Computed values

formula; space group; theory; remark; result
Sc3Au2Zn7; R-3m; DFT-r2SCAN; -; "bare intraband plasma frequency ħω_p 4.41 eV; minimum unscreened plasma energy over polarizations 4.16 eV; lowest plasmon energy 12.22 eV; −Re(ε)/Im(ε) at a wavelength of 633 nm 0.59; solar energy absorption of an opaque layer 35 %; daylight transmission at 10 nm thickness 41 %"
MnFe3Nb8O24; P1; r²SCAN+U shifted to the HSE06 gap; -; "long-wavelength refractive index 2.32; ε_inf 5.37; index of refraction n for 589 nm light 2.44; double refraction at long wavelengths 0.104; birefringence value (Δn) at λ = 589 nm 0.142; photon energy at which the direct absorption coefficient reaches 1 μm⁻¹ 2.58 eV"
RaPd(SeO3)2; C2/c; DFT-r2SCAN; -; "shortest Se–O bond length 1.68 Å; shortest Pd–O bond length 2.01 Å; shortest Ra–O bond length 2.80 Å"
MnVO3; Cmcm; DFT-HSE06; -; calculated smallest direct gap 3.49 eV
Ho3Ir3Ga8; Immm; DFT-r2SCAN; metallic, and in good metals electrons carry most of the heat; "B/G 1.86; longitudinal sound velocity 4.21 km/s; S-wave velocity VS 2.36 km/s; average acoustic velocity 2.62 km/s; Debye temperature 300 K; κ_min 0.73 W m⁻¹ K⁻¹"
Ti2Ni2Cu; P4/mbm; DFT-r2SCAN; -; "plasma frequency ωp 3.55 eV; √⟨v_F²⟩ 2.86 ×10⁵ m/s; ρλ 12.0 ×10⁻¹⁶ Ω m²; minimum plasma frequency 2.95 eV; maximum plasma frequency 4.51 eV; resistivity scaling figure of merit ρλ for the best axis 8.77 ×10⁻¹⁶ Ω m²"
Sr2Pt4GeAs3; P-4m2; DFT-r2SCAN; -; "shortest Pt–As bond length 2.52 Å; shortest Pt–Ge bond length 2.53 Å; shortest Sr–Ge bond length 3.34 Å"
V2Fe2Au; P4/mbm; DFT-r2SCAN; -; "V-3d N(EF) per eV per V atom 0.56; Fe-3d N(EF) per eV per Fe atom 0.86; Au-5d N(EF) per eV per Au atom 0.074"
CmO(OH); P21/m; DFT-r2SCAN; -; net magnetisation 0.00 μB per formula unit
KCu5V3O13; P-1; r²SCAN+U; -; "mean Bader charge on potassium atoms 0.88 e; mean Bader charge on copper atoms 1.28 e; mean Bader charge on vanadium atoms 2.27 e; mean Bader charge on oxygen atoms -1.08 e"
NaTlWS4; P21/m; DFT-HSE06; -; "calculated smallest direct gap 2.67 eV; calculated band gap in the presence of spin-orbit coupling 2.60 eV; calculated minimum direct band gap with spin-orbit coupling 2.66 eV"
Ni4Cu2Zn3; C2/m; DFT-r2SCAN; -; "Ni-3d N(EF) per eV per Ni atom 0.89; Cu-3d N(EF) per eV per Cu atom 0.16; Zn-3d N(EF) per eV per Zn atom 0.018"
CoSb2O3Cl2; P-1; r²SCAN+U+rVV10; -; abs(m_spin) on Co (SOC) 2.56 μB
Mn2Fe5Al; I4/mmm; DFT-r2SCAN; -; "elastic constant C11 173 GPa; elastic constant C12 152 GPa; elastic constant C13 103 GPa; elastic constant C33 228 GPa; elastic constant C44 89.4 GPa; elastic constant C66 163 GPa"
NiAuGe2; P-3m1; DFT-r2SCAN; -; "Ge 4p electron count per atom (filled states) 2.8; germanium 4p band centre (filled states only, Fermi level at zero) -3.84 eV"
CaFe2O2(PO4)2; Fddd; r²SCAN+U; -; "shortest P–O bond length 1.53 Å; shortest Fe–O bond length 1.87 Å; shortest Ca–O bond length 2.38 Å"
TlPuSn2Br8; P2/m; r²SCAN+rVV10; -; cell volume per atom 35.9 A^3/atom
HfCu5Al7; Imm2; DFT-r2SCAN; -; "ε1 at 633 nm 1.9; optical dielectric constant (imaginary part, 633 nm) 30"
Sr2Mg3GaSn4; P-4m2; DFT-r2SCAN; -; worst-axis resistivity scaling figure of merit ρ0 × λ 875 ×10⁻¹⁶ Ω m²
MoFeGaC; P-3m1; DFT-r2SCAN; -; "Mo 4d electron count per atom (filled states) 5.2; molybdenum 4d band centre (filled states only, Fermi level at zero) -3.61 eV; Fe 3d electron count per atom (filled states) 6.7; iron 3d band centre (filled states only, Fermi level at zero) -2.85 eV; Ga 4s electron count per atom (filled states) 1.1; gallium 4s band centre (filled states only, Fermi level at zero) -7.04 eV"
MnScInSe3; Cmcm; r²SCAN+rVV10; -; "modulus of rigidity 18.8 GPa; Young's modulus 47.3 GPa; negative ratio of transverse to axial strain 0.26; density 5.18 g cm⁻³; bulk modulus of elasticity 29.4 GPa; elastic anisotropy index Aᵁ 1.9"
Ti2PtN; Cmcm; DFT-r2SCAN; -; "CIELAB lightness L* 79; CIELAB a* (+ red, − green) -2; b* 2; chroma (C*ab) 3"
Sr2Pt3AlSi4; P-4m2; DFT-r2SCAN; -; worst-axis resistivity scaling figure of merit ρ0 × λ 27.4 ×10⁻¹⁶ Ω m²
LaPd2In4; Pnma; DFT-r2SCAN; -; worst-axis resistivity scaling figure of merit ρ0 × λ 46.7 ×10⁻¹⁶ Ω m²